First-principles data

Calculations on the coincidence interface of Cu(111) with Al-terminated α-Al2O3(0001) (13:4 supercell match, relative rotation 13.9°, with the strain (-4.2% and -4.2%) applied to Al<sub>2</sub>O<sub>3</sub>) with DFT-PBEsol (remark: the same calculation in r2SCAN missed its lab check; an idealized interface; the partner is strained, as a thick film wouldn't be) yield a W<sub>ad</sub> of 1.09 J/m² and a work of separation with each face keeping its interfacial atoms of 1.77 J/m².

Calculations on the Ru(0001)/LaSi<sub>2</sub>(100) contact with hcp Ru below and ThSi<sub>2</sub>-type LaSi<sub>2</sub> above (bottom-to-top order, 30:3 surface-cell match, maximum strain 1.5%, 26° twist between close-packed rows of successive crystals) with DFT-PBEsol (remark: the same calculation in r2SCAN missed its lab check; an idealized interface) yield an interfacial work of adhesion, LaSi<sub>2</sub> overlayer on Ru of 3.14 J/m².

Calculations on the hcp Ru(0001) / 3 atomic planes of Ta-terminated rock-salt TaN(111) / CsCl-type NiAl(110) junction (listed from the bottom up, matched at 21:16:11 surface cells, strained by up to 2.9%, each crystal's close-packed rows turned from the last one's by 11° then 11°) with DFT-PBEsol (remark: the same calculation in r2SCAN missed its lab check; an idealized interface) yield an interfacial work of adhesion between TaN and the underlying Ru of 5.81 J/m² and an adhesion work between TaN and the top NiAl of 4.29 J/m².

With RPBE, we obtain for the fcc Cu(111) / L12 Al3Zr(111) junction (listed from the bottom up, matched at 16:3 surface cells, strained by up to 0.5%, each crystal's close-packed rows turned from the last one's by 30°) (remark: the same calculation in r2SCAN missed its lab check; an idealized interface) an interfacial work of adhesion, Al<sub>3</sub>Zr overlayer on Cu of 1.91 J/m².

Calculations on an hcp Ru(0001) electrode, then 11 atomic planes of rock-salt TiN in (111) orientation terminated by N, then another hcp Ru(0001) electrode (stack listed bottom to top, 9:7:9 surface unit cells, maximum strain 1.6%, twist between close-packed rows of successive crystals 19° then 19°) with DFT-PBEsol (remark: the same calculation in r2SCAN missed its lab check; an idealized interface) yield an adhesion energy between the TiN and the upper Ru of 3.18 J/m².

Calculations on the fcc Au(111) / hcp Ru(0001) junction (listed from the bottom up, matched at 13:16 surface cells, strained by up to 1.4%, each crystal's close-packed rows turned from the last one's by 14°) with DFT (r2SCAN) (remark: this method missed its lab check; an idealized interface) yield a W<sub>a</sub> for Ru over Au of 2.70 J/m².

Calculations on the L12 Al3Sc(111) / 3 atomic planes of N-terminated rock-salt TiN(111) / L12 Al3Sc(111) junction (listed from the bottom up, matched at 1:4:1 surface cells, strained by up to 2.3%, close-packed rows parallel, the two leads aligned) with DFT (r2SCAN) (remark: this method missed its lab check; an idealized interface) yield an adhesion work between TiN and the top Al<sub>3</sub>Sc of 3.82 J/m².

With RPBE, we obtain for the fcc Al(111) / 7 atomic planes of Ta-terminated rock-salt TaN(111) / fcc Al(111) junction (listed from the bottom up, matched at 16:13:16 surface cells, strained by up to 0.5%, each crystal's close-packed rows turned from the last one's by 14° then 14°, the two leads aligned) (remark: the same calculation in r2SCAN missed its lab check; an idealized interface; a lower structure may exist) an adhesion energy between the TaN and the upper Al of 3.11 J/m².